Calculations on a Zn atom (bonded to 4 O; 3.38 Å from the defect) at interstitial H (charge -1; as H on metal; nearest metals Zn at 1.6 Å, In at 1.9 Å, Zn at 2.2 Å, Zn at 3.1 Å and In at 3.2 Å) in amorphous ternary oxide containing indium and zinc in a mole ratio of 1 to 5 with HSE06 on r2SCAN geometries (remark: such values missed their lab check; a learned potential made the glass; usually not the lowest form at this charge; includes a lasting rearrangement of the glass) yield a ⁶⁷Zn quadrupolar coupling constant C_Q of 26.8 MHz.

Calculations on a Zn atom (bonded to 4 O; 3.39 Å from the defect) at interstitial H (charge -1; as a hydroxyl; nearest metals Zn at 2.4 Å, Zn at 2.5 Å, Zn at 2.5 Å, Zn at 2.8 Å and Zn at 3.1 Å) in amorphous ternary oxide containing gallium and zinc in a mole ratio of 1 to 5 with HSE06 on r2SCAN geometries (remark: such values missed their lab check; a learned potential made the glass; it may ionize in a larger cell; metals trap two of the electrons, and in HSE06 such forms are almost never as stable as charge +1) yield a ⁶⁷Zn quadrupolar coupling constant C_Q of -18.3 MHz.

With LAK on r2SCAN geometries, we obtain for a Zn atom (bonded to 4 O; 2.54 Å from the defect) at interstitial H (charge -1; as a hydroxyl; nearest metals Zn at 2.4 Å, Zn at 2.5 Å, Ga at 2.6 Å, Zn at 2.7 Å and Ga at 3.2 Å) in amorphous ternary oxide containing gallium and zinc in a mole ratio of 1 to 2 (remark: such values missed their lab check; a learned potential made the glass; the structure isn't a minimum in HSE06; metals trap two of the electrons, and in HSE06 such forms are almost never as stable as charge +1; includes a lasting rearrangement of the glass) a ⁶⁷Zn quadrupolar coupling constant C_Q of -34.1 MHz.